Within r²SCAN, a Li-on-Al substitution in cubic InAl3As4 (P-43m) (an ordered alloy) is found to have a distance from the Li atom to its nearest neighbour, As (charge -1) of 2.45 Å, a displacement of the Li atom from the lattice site (charge -1) of 0.07 Å, a distance from the Li atom to its nearest neighbour, As (charge -2) of 2.47 Å and a displacement of the Li atom from the lattice site (charge -2) of 0.01 Å.